First-principles data

| formula | space group | case | functional | remark | result |
|---|---|---|---|---|---|
| ordered Hf0.5Zr0.5O2 | #7 | Sb on the Hf site, spin-polarized, total moment 1 μB at charge state -2 and 0 μB at charge state -3, not the lowest-energy structure but a metastable one at charge state -2 | HISS | one charge is never the lowest (negative U); the same atoms are lower as another defect; the host also self-traps holes; such values missed their lab check | free-to-bound emission linewidth at 0 K (hole capture in charge state -3) 0.43 eV |
| adsorbate-free NiAl(110) | - | ordered monolayer of the thiol C10H5F17S (R-SH → RS* + ½ H2, R = 1H,1H,2H,2H-perfluorodecyl), coverage 3.46 molecules nm⁻², 2 per surface cell | rev-vdW-DF2 | this kind of calculation missed its lab check | d_SAM (top uncoated-surface atom to top adsorbate atom, excl. H) 13.5 Å |
| ordered Mg0.5Zn0.5O | #26 | Ru on the Zn site, alloy with ordered site occupancies | DD-RSH-CAM | - | nearest-neighbour Ru–O distance, charge state +3 1.75 Å; displacement of Ru from the lattice site in charge state +3 0.30 Å; nearest-neighbour Ru–O distance, charge state +2 1.85 Å; displacement of Ru from the lattice site in charge state +2 0.31 Å; nearest-neighbour Ru–O distance, charge state +1 2.00 Å; displacement of Ru from the lattice site in charge state +1 0.30 Å |
| ordered AlSb0.5As0.5 | #115 | Ru interstitial defect, ordered alloy, chemical potentials referenced to the elemental phases | hybrid DFT (HSE06) | a lower state may be missing; a hybrid suits this metal reservoir poorly; not checked against measurements | formation energy with the Fermi level at midgap 1.32 eV; favored charge state for the Fermi level at the gap center 1 e; E_form at the VBM (q = +2) 0.52 eV; E_form at the VBM (q = +1) 0.65 eV; E_form at the VBM (q = 0) 1.42 eV |
| zinc sulfide | #216 | substitutional Cu on the Zn site at a perfect screw dislocation, Burgers vector 1/2⟨110⟩, line along ⟨110⟩, core structure: shuffle set, in the middle of a six-membered ring, one defect per 15.2 Å of line | DFT (r2SCAN) | not checked against measurements | charge transition level ε(0/-1) at the dislocation core, relative to the bulk VBM 0.91 eV; bulk defect level (0/-1) above Ev 0.71 eV |
| one Nb atom on free-standing monolayer 1H-MoS2 with Nb in place of one Mo | - | where it lands, in a periodic sheet of 81 atoms | HSE06+rVV10 on r²SCAN+rVV10 geometries | - | highest occupied level relative to vacuum on the atom side -4.56 eV; LUMO level, with the atom-side vacuum level as zero -3.78 eV |
| single gold atom on the (110) face of rhodium | - | - | DFT-PBEsol | - | place-exchange energy with a surface atom 0.544 eV |
| a-In-Ga-O (cation ratio In:Ga = 1:1) | - | O atom (bonded to 3 In and 1 Ga; 2.72 Å from the defect) at an O vacancy holding two H (charge +2; as one H on metal and a hydroxyl; the missing O was bonded to 3 Ga; nearest metals Ga at 1.9 Å, Ga at 2.0 Å, Ga at 2.4 Å, In at 3.3 Å and Ga at 3.3 Å) | DFT (r2SCAN) | not checked against measurements; a learned potential made the glass; without the cell's charged background, about 0.2 eV higher per unit of positive charge; with the core hole its sign may differ | O 1s binding energy shift without final-state effects, relative to the O average in the defect-free film 0.21 eV; change in the atom's initial-state O 1s binding energy on introducing the defect 0.17 eV |
| first transition state in the aqueous cleavage of the Si-N bond of Si(OPO(OH)2)(OH)2-NHSiH3 (a cluster model of nitride in phosphoric acid) by F⁻ with NH4⁺ | - | 3 further explicit waters, etchant at 1 mol/L, its parts already together, associative path; at this point: Si-F forms | ωB97M-V/SMD//B3LYP-D4 | - | Wiberg bond index of the Si–N bond to the leaving group 0.54; IAO net charge q(Si) of the central atom 1.89 e; IAO charge on the leaving N -0.96 e; Wiberg index of the developing Si···F bond 0.16 |
| a-In-Ga-O (cation ratio In:Ga = 1:5) | - | Ga atom (bonded to 4 O; 2.69 Å from the defect) at an O vacancy with two H 4.2 and 7.2 Å away (charge +2; as one H on metal and a hydroxyl; the missing O was bonded to 3 Ga; the metals nearest to the vacant site are Ga at 1.9 Å, Ga at 2.2 Å, Ga at 2.3 Å, Ga at 3.0 Å and Ga at 3.0 Å) | HSE06 on r²SCAN geometries | such values missed their lab check; a learned potential made the glass | ⁷¹Ga quadrupole coupling constant (C_Q) 11.3 MHz |
| reaction chd* → cyclo[CH2CHCHCHCHCH]* + H* on Mo(110) precovered with 1.1 PhMe per nm² | - | 1.75 nm² cell, chd: 1,3-cyclohexadiene | harmonic transition-state theory on rev-vdW-DF2 | this method missed its lab check on clean surfaces' barriers; may be too fast, as any rise to the separated fragments isn't counted | log10 of the rate constant of the forward reaction in s⁻¹ at 200 °C 11.1; log10 of the rate constant of the forward reaction in s⁻¹ at 300 °C 11.5; log10 of the rate constant of the forward reaction in s⁻¹ at 400 °C 11.8 |
| splitting of surface-bound ScCl3 into surface-bound ScCl2 and Cl on the Al/Sc-terminated (111) face of Al3Sc already carrying 8.6 CH3 adsorbates per square nanometer | - | cell cross-section 1.16 nm^2 | harmonic transition-state theory on r²SCAN+rVV10//rev-vdW-DF2 | the same calculation in rev-vdW-DF2 missed its lab check on clean surfaces' barriers; any barrier to entering the layer is left out; only an estimate, as no saddle converged; may be too fast, as any rise to the separated fragments isn't counted | decadic logarithm of the reactive sticking coefficient at 300 °C in the absence of blocking by the layer -7.3 |
| nitrided SiO2 film on the polar 4H-SiC surfaces | - | O vacancy (charge +2; 4.3 Å into the amorphous SiO2 from the interface at the C face (000-1) of 4H-SiC; nearest its centre are O at 2.3 Å, O at 2.6 Å and Si at 2.7 Å) in a stack | PBEsol on HSE06 geometries | atoms' shifts narrowly missed their lab check; one small model of the interface; atoms move off their sites | initial-state O 1s BE with the defect minus that without it, for one atom 3.5 Å from the defect center 1.08 eV; defect-induced chemical shift of the silicon 2p binding energy (initial state, one atom, lower-valued of 2 environments at 3.6 Å from the defect centre) 0.86 eV; defect-induced initial-state Si 2p binding-energy shift for one atom 3.6 Å from the defect center (higher-valued of 2 site types at that distance) 1.85 eV; initial-state Si 2p BE with the defect minus that without it, for one atom 3.7 Å from the defect center 1.20 eV; initial-state O 1s BE with the defect minus that without it, for one atom 3.7 Å from the defect center 0.66 eV |
| reaction C2* → 2 C* on Ru/Si-terminated CsCl-type RuSi(110) precovered with 12.3 Si per nm² | - | cell cross-section 0.97 nm^2 | RPBE//rev-vdW-DF2 | the saddle has no imaginary mode on a rigid slab | reverse activation energy relative to the separately adsorbed products 1.35 eV |
| reaction Ti(cyclo[CCHCHCHCH])(CH3)2(Cp)* → Ti(CH3)2(Cp)* + cyclo[CCHCHCHCH]* on Si/Ti-terminated Ti5Si3(0001) | - | - | rev-vdW-DF2 | this method puts whole depositions too far uphill; the program warned about an electronic state; an adsorbate's ring lies on the surface, and has nearly left its metal | reaction energy with each species adsorbed separately -1.84 eV |
| bare Co(0001) | - | S atom (in F2S; bonded to 2 F, and to 3 Co of the surface) of reacted SF4 (split into F2S (on Co) and 2 × F (on Co)), coverage 1.19 per nm² | RPBE ΔSCF on r²SCAN+rVV10 geometries | its lab check passed, but had no case like this; other products may be lower | S 2p3/2 binding energy (referenced to the Fermi level, calibrated to one measured line) 164.58 eV |
| zero-bias junction of FE Hf0.5Zr0.5O2(001) (Pca2_1) with Ta-terminated TaN(111) on both sides | - | 8 cation planes thick, ordered alloy, rock-salt TaN strained to the film, abrupt single-domain model, polarization relative to cubic fluorite, 1/2 O removed per outermost cation at the top interface, polarized toward the top interface | RPBE on r²SCAN+rVV10 geometries | not checked against measurements; an electrode reconstructed; an electrode reconstructed in the reference capacitor | change in conduction band offset at the top electrode relative to the stoichiometric interface -1.17 eV |
| diamond (carbon) | - | substitutional Be impurity adjacent to a monovacancy, lowest formation energy configuration for each q | DD-r²SCAN | - | ΔV_rel (q = -1, EF = EV) 1.0 Å³; Ω_rel for q = -1 with EF at the conduction-band minimum 0.1 Å³; lower bound over defect orientations of the formation energy change per unit tensile biaxial strain in the (001) plane, charge -1, Fermi level at VBM -66 meV/%; max. slope of formation energy vs. (001) biaxial tensile strain across orientational variants of the defect, q = -1, EF = VBM -23 meV/%; strain derivative of the defect formation energy for uniaxial stress along [110] (tensile strain positive), charge state -1, EF at the VBM, minimum over defect orientations -144 meV/%; maximum strain derivative of the defect formation energy over orientations, uniaxial tension along [110], charge state -1, Fermi level at the VBM 79 meV/% |
| amorphous In-Zn oxide (In:Zn = 1:5) | - | In atom (neighbours O at 2.13, 2.14, 2.15 and 2.20 Å; nearest metal Zn at 2.98 Å; 2.73 Å from the defect) with the most spin in its sphere at an O vacancy holding one H (charge 0; as H on metal; the missing O was bonded to 1 In and 3 Zn; nearest metals Zn at 1.9 Å, Zn at 2.2 Å, Zn at 2.2 Å, In at 2.7 Å and Zn at 3.1 Å) | HSE06 on r²SCAN geometries | not checked against measurements; a learned potential made the glass; it may ionize in a larger cell; this method's Ga and In couplings were 30 to 70% too small in two measured radicals; the isotropic part lacks core polarization; this form is never the stable one in HSE06 | a_iso(¹¹⁵In) 2645 MHz; ¹¹⁵In HFCC (smallest-magnitude principal component) 2573 MHz; middle eigenvalue of the In-115 hyperfine matrix (ordered by magnitude) 2574 MHz; largest-magnitude eigenvalue of the In-115 hyperfine matrix 2788 MHz |
| monoclinic hafnium oxide | #14 | F on the O site adjacent to In on the Hf site, charge +1, spin 1/2, on the O site with 3 Hf at a mean 2.08 Å, about C1 symmetry, nucleus: In with 6 O at 2.09 to 2.31 Å and 1 F at 2.38 Å, part of the defect, 2.2 Å from the atom with the most spin | PBEsol on HSE06 geometries | the isotropic part lacks core polarization | ¹¹⁵In isotropic hyperfine constant -77.9 MHz; axial hyperfine parameter b for indium-115 (with A∥ = a + 2b) -0.87 MHz |
| amorphous In2O3 | - | O atom (bonded to 4 In at 2.20 to 2.25 Å), pristine, quenched model 7 | DFT (r2SCAN) | such values missed their lab check; a learned potential made the glass; the sign means little, as η is near 1 | ¹⁷O C_Q -1.46 MHz; electric-field-gradient (EFG) asymmetry η 0.99 |
| face-centered cubic platinum | - | Re–vacancy pair moving on the Pt sublattice, path: the lowest for long-range travel | DFT-PBEsol | - | migration energy barrier 2.92 eV |
| amorphous In-Ga-Zn-O (In:Ga:Zn = 2:1:2) | - | In atom (bonded to 5 O; 2.92 Å from the defect) at interstitial H (charge -1; as a hydroxyl; nearest metals Zn at 2.4 Å, Zn at 2.5 Å, In at 2.7 Å, In at 2.9 Å and In at 3.0 Å) | DFT (r2SCAN) | not checked against measurements; a learned potential made the glass; it may ionize in a larger cell; metals trap two of the electrons, and in HSE06 such forms are almost never as stable as charge +1; includes a lasting rearrangement of the glass; without the cell's charged background, about 0.2 eV higher per unit of positive charge; with the core hole its sign may differ | In 1s binding energy shift without final-state effects, relative to the In average in the defect-free film 0.01 eV; change in the atom's initial-state In 1s binding energy on introducing the defect -0.09 eV |
| amorphous W39Si23N38 with one W atom replaced by Sb | - | sample mean, one value per site | DFT (r2SCAN) | not checked against measurements; a learned potential made the glass; some hops differ from the host atom's; sites were chosen for an easy hop of the host's atom | binding energy with an adjacent tungsten vacancy, positive when binding is favorable 0.62 eV; excess activation energy of vacancy-mediated hopping over W's own (hop barrier difference less vacancy binding) -1.08 eV |
| SiH adlayer on the Ir(100) surface | - | cell cross-section 1.19 nm^2 | r²SCAN+rVV10//rev-vdW-DF2 | - | mean formation energy per adsorbate at 0.8 per nm², against SiH4(g) and H2(g) -3.31 eV; mean formation energy per adsorbate at 2.5 per nm², against SiH4(g) and H2(g) -3.33 eV; mean formation energy per adsorbate at 5.0 per nm², against SiH4(g) and H2(g) -3.38 eV; mean formation energy per adsorbate at 7.6 per nm², against SiH4(g) and H2(g) -3.24 eV; mean formation energy per adsorbate at 8.4 per nm², against SiH4(g) and H2(g) -3.09 eV; mean formation energy per adsorbate at 10.1 per nm², against SiH4(g) and H2(g) -2.84 eV |
| the aqueous cleavage of the Si-O bond of Si(OH)3-OH by water (helped by H2PO4⁻) | - | 3 further explicit waters, etchant at 1 mol/L, associative path | B3LYP-D4/C-PCM | this method missed its lab check | increase in Gibbs energy at 25 °C across the pair of points setting the barrier in ωB97M-V 57.3 kJ mol⁻¹ |
| tetragonal (P42/nmc) ZrO2 with La on 6.25% of the cation sites, Sc on 6.25% of the cation sites and compensating vacancies on 3.12% of the O sites | - | stress-free, one quasi-random Zr28La2Sc2O62 cell | r²SCAN+rVV10 | not checked against measurements; the tetragonal cell is distorted, and is tetragonal only on average | shortest edge length of the pseudo-cubic unit cell 5.121 Å; intermediate pseudocubic lattice parameter 5.122 Å; longest pseudocubic lattice parameter 5.183 Å |
| CoCp2 adsorbed on fluorinated β-Ga2O3(010), with 2.9 terminal F and 8.7 bridging F per nm² | - | intact molecule, surface coverage 0.73 nm^-2 | RPBE-D3//r²SCAN+rVV10 | not checked against measurements; the surface is metastable, as it has a lower form; a bond of the surface opens | binding energy to the surface (negative if bound) -1.68 eV |
| wurtzite AlN co-doped with Ti on 8.33% of cation sites and C on 8.33% of anion sites | - | zero stress, single Al44Ti4C4N44 SQS, lowest-energy unconstrained switching path found, 48 f.u. reversed | HSE06 on r²SCAN+rVV10 geometries | - | calculated bandgap energy (at the transition state) 3.66 eV |
| the reaction acac* → CH3C(CH)O* + CH3CO* on Al/Ru-terminated RuAl(110) | - | acac: acetylacetonate | r²SCAN+rVV10//rev-vdW-DF2 | the same calculation in rev-vdW-DF2 missed its lab check; the slab's lower magnetic state isn't used | activation barrier relative to the adsorbed reactant 0.77 eV |
| atomic Al adsorbed on Al-terminated Al3Ti(110) precovered with 5.7 Al(CH3) per nm² | - | 1.4 nm² cell | rev-vdW-DF2 | the layer rearranges into a lower form than its reference; the search may have missed a lower arrangement of the layer | shortest bond between an Al atom of the adsorbate and an Al atom of the surface 2.70 Å |
| a-In-Zn-O (cation ratio In:Zn = 2:1) | - | O atom (neighbours In at 2.06 Å (which has 5 O), In at 2.17 Å (6 O), In at 2.25 Å (6 O), In at 2.30 Å (5 O)), melt-quench model no. 7, without defects, 1 eV smearing, energy calibration from the experimental ZnO peak position | r²SCAN with half a core hole | such values missed their lab check; a learned potential made the glass | oxygen K-edge XAS onset (0.25 Mb cross-section threshold) 531.49 eV; intensity-weighted mean energy of the O K-edge absorption (528–548 eV) 538.56 eV; O K-edge XAS peak position (1st of 4 peaks) 533.4 eV; O K-edge absorption peak energy (2nd of 4 peaks) 538.4 eV; O K-edge absorption peak energy (3rd of 4 peaks) 541.2 eV; position of the 4th of 4 absorption peaks at the O K edge 544.9 eV |